DFT results

r2SCAN run on tau-ZrH2P2O8 finished: n-type DOS effective mass = 1.6 mₑ, N_c at room temperature = 4.9e+19 per cm³, energy separation to the next conduction band = 0.04 eV, valence-band hole effective mass = 4.6 mₑ, m*_DOS,h = 11 mₑ, effective valence band density of states (300 K) = 9e+20 per cm³
r2SCAN run on Pd20Mg3Si6 in Fm-3m, cubic finished: mean Bader charge on magnesium atoms = 1.62 e, mean Bader charge on palladium atoms = -0.54 e, mean Bader charge on silicon atoms = 0.98 e
r2SCAN run on Sn2Pt3Pd3 in Pmmm, orthorhombic finished: enthalpy of formation = -0.46 eV atom⁻¹
r2SCAN run on PbLiNaO3 in C2/m, monoclinic finished: mean Bader charge on sodium atoms = 0.87 e, mean Bader charge on lithium atoms = 0.91 e, mean Bader charge on lead atoms = 2.04 e, mean Bader charge on oxygen atoms = -1.27 e
r2SCAN run on Al9Ni2La in I4_1/amd, tetragonal finished: unscreened free-electron (Drude) plasma energy = 3.65 eV, lowest principal unscreened plasma frequency = 3.17 eV, lowest plasmon energy ħω_pl = 15.35 eV, quasi-static Q_LSPR (−ε_1/ε_2) at 633 nm = 0.26, solar-weighted absorptance of an optically thick sample = 31 %, visible light transmittance of a 10 nm film = 16 %
r2SCAN run on Mg2SrBaSi2 in P4mm, tetragonal finished: C11 = 90.7 GPa, C12 = 11.9 GPa, C13 = 25.8 GPa, C33 = 57.4 GPa, C44 = 26.6 GPa, C66 = 38.3 GPa
r2SCAN run on Ta3Mo5 in P2/m finished: reflectance (λ = 450 nm) = 57 %, reflectance (λ = 550 nm) = 56 %, reflectance (λ = 633 nm) = 59 %, reflectance (λ = 650 nm) = 60 %
r2SCAN run on Ga6Zr5Sc5 in Amm2, orthorhombic finished: average volume per atom = 20.4 A^3/atom
r2SCAN run on RhMgNaF6 in P-31c, trigonal finished: conduction-band effective mass = 26.00 mₑ
r2SCAN+U shifted to the HSE06 gap run on Ni2FeO5B ludwigite finished: optical absorption edge at 1 μm⁻¹ (direct transitions only) = 3.09 eV, theoretical onset–gap separation (E_onset − E_gap) = 0.33 eV, optical absorption edge at 10 μm⁻¹ (direct transitions only) = 3.47 eV, direct optical absorption coefficient α at λ = 589 nm = 0.00 per μm, photovoltaic efficiency limit of a 0.5 μm film from direct optical transitions = 3.6 %
r2SCAN+rVV10 run on PbSr4Cl10 in I4/m, tetragonal finished: m_n* parallel to the (001) plane = 7.3 mₑ, electron m* (∥ c) = 0.72 mₑ
r2SCAN+rVV10 run on Y8Ge3TeSe4 in R-3m, rhombohedral finished: number of electrons in occupied 4d states per Y atom = 2.0, number of electrons in occupied 4s states per Ge atom = 1.3, barycentre of the filled part of the Ge 4s band referenced to the Fermi energy = -8.36 eV, number of electrons in occupied 4p states per Ge atom = 3.3, barycentre of the filled part of the Ge 4p band referenced to the Fermi energy = -1.89 eV, number of electrons in occupied 5s states per Te atom = 1.6
r2SCAN run on Au3Rb5Cs2O2 in I4/mmm, tetragonal finished: average atomic basin volume of cesium from Bader analysis = 42.1 Å^3, average atomic basin volume of rubidium from Bader analysis = 28.8 Å^3, average atomic basin volume of gold from Bader analysis = 53.1 Å^3, average atomic basin volume of oxygen from Bader analysis = 20.3 Å^3
r2SCAN run on Ru4Zr5Sc in P4/mmm, tetragonal finished: ρ × λ (worst axis) = 34.1 ×10⁻¹⁶ Ω m², spin polarization of the current = 29 %
r2SCAN run on BaCu2Ga3 in Cmcm finished: σ_abs/V for a small spherical nanoparticle in water at λ = 400–700 nm = 12 μm²/μm³, σ_abs/V for a small spherical nanoparticle in water at λ = 700–1350 nm = 3.3 μm²/μm³
r2SCAN run on SnAg5Mg2 in I4/mmm, tetragonal finished: average volume per atom = 18.4 A^3/atom
r2SCAN run on Ti3MnCu2Se8 in R-3m, rhombohedral finished: ρ × λ (worst axis) = 56.9 ×10⁻¹⁶ Ω m², spin polarization of the current = 89 %
r2SCAN+rVV10 run on C10H10Br2CdN2S2 in Fdd2, orthorhombic finished: main component V_zz of the EFG tensor at N = -2.96 ×10²¹ V/m², EFG asymmetry parameter η at the N site = 0.84, N quadrupolar coupling constant C_Q (absolute value) = 1.46 MHz, position of the highest-frequency peak in the nitrogen NQR spectrum = 1.40 MHz, main component V_zz of the EFG tensor at Cd = -5.86 ×10²¹ V/m², EFG asymmetry parameter η at the Cd site = 0.46
r2SCAN run on Sc6AgZn5 in Cmmm finished: C44 = 69.1 GPa, C55 = 69.6 GPa, C66 = 25.7 GPa
r2SCAN run on AlPtRhHf in I-4m2, tetragonal finished: interband imaginary permittivity ε″ at 3 eV = 14, interband imaginary permittivity ε″ at 5 eV = 11
HSE06 run on SnSrS2 in P2_1/c, monoclinic finished: theoretical E_gap = 1.84 eV
r2SCAN run on Zn3Y3Ge2 in Cmcm, orthorhombic finished: interband imaginary permittivity ε″ at 0.5 eV = 44, interband imaginary permittivity ε″ at 0.75 eV = 32, interband imaginary permittivity ε″ at 1 eV = 18, interband imaginary permittivity ε″ at 1.25 eV = 20, interband imaginary permittivity ε″ at 1.5 eV = 20, interband imaginary permittivity ε″ at 2 eV = 18
r2SCAN run on Sn2InCa4 in R-3m, rhombohedral finished: theoretical E_gap = 0.00 eV
r2SCAN+rVV10 run on CH4LiN3 in P2_1/c, monoclinic finished: mean Bader charge on lithium atoms = 0.89 e, mean Bader charge on carbon atoms = 1.60 e, mean Bader charge on nitrogen atoms = -1.36 e, mean Bader charge on hydrogen atoms = 0.40 e
r2SCAN run on Y6As2PS3 in C2/m, monoclinic finished: interband imaginary permittivity ε″ at 0.5 eV = 11, interband imaginary permittivity ε″ at 0.75 eV = 3.4, interband imaginary permittivity ε″ at 1 eV = 1.5, interband imaginary permittivity ε″ at 1.25 eV = 0.75, interband imaginary permittivity ε″ at 1.5 eV = 0.47, interband imaginary permittivity ε″ at 2 eV = 0.59
r2SCAN run on Mg2CuZn2 in Cmc21 finished: enthalpy of formation = -0.11 eV atom⁻¹
r2SCAN+U run on RhCrGeO6 in P4_2nm, tetragonal finished: m(Cr) = 2.00 Bohr magnetons, m(Rh) = -0.56 Bohr magnetons
r2SCAN+rVV10 run on WTaSe4 in Pm, monoclinic finished: enthalpy of formation = -0.76 eV atom⁻¹
r2SCAN run on BiNi2Y6 in Immm, orthorhombic finished: reflectance (λ = 450 nm) = 48 %, reflectance (λ = 550 nm) = 47 %, reflectance (λ = 633 nm) = 48 %, reflectance (λ = 650 nm) = 49 %
r2SCAN+rVV10 run on VKPS5 in C2/m, monoclinic finished: enthalpy of formation = -0.91 eV atom⁻¹
r2SCAN run on MoAgSbO6 in P-31c, trigonal, recoil-free γ-ray resonance absorption by antimony-121 finished: isomeric shift of Sb referred to InSb = 7.53 mm/s, electric quadrupole interaction parameter eQV_zz for antimony = -0.73 mm/s, main component V_zz of the EFG tensor at Sb = 1.67 ×10²¹ V/m², EFG asymmetry parameter η at the Sb site = 0.00
r2SCAN run on Na2BaMgP2O8 in P-3, trigonal finished: average atomic basin volume of sodium from Bader analysis = 8.2 Å^3, average atomic basin volume of barium from Bader analysis = 22.4 Å^3, average atomic basin volume of magnesium from Bader analysis = 4.6 Å^3, average atomic basin volume of phosphorus from Bader analysis = 2.8 Å^3, average atomic basin volume of oxygen from Bader analysis = 15.1 Å^3